compound, case, theory, remark, result
bare C54-TiSi2(001), "surface Ti atom (bonded to 8 Si, and to Cl of the adsorbate; level with the adsorbate-free surface's top heavy atom) beside intact adsorbed HCl, coverage 0.64 per nm²", PBEsol ΔSCF on r²SCAN+rVV10 geometries, "its lab check passed, but had no case like this; the thin slab distorts; the surface is metastable, as it has a lower form; at best metastable, as a reacted form is lower", Ti 2p3/2 binding energy shift relative to the substrate peak 0.49 eV
bare TiN(100), "surface Ti atom (bonded to 5 N, and to Co of the adsorbate; 0.1 Å below the adsorbate-free surface's top heavy atom) beside intact adsorbed CoCp(CO)2, coverage 0.86 per nm²", r²SCAN ΔSCF on r²SCAN+rVV10 geometries, "its lab check passed, but had no case like this; partly dissociated, with a bond stretched by over 18%", Ti 2p3/2 binding energy shift relative to the substrate peak 0.19 eV; initial-state component of the Ti 2p3/2 binding energy shift with respect to the substrate line 0.24 eV; final-state component of the Ti 2p3/2 CLS (referenced to the substrate line) -0.05 eV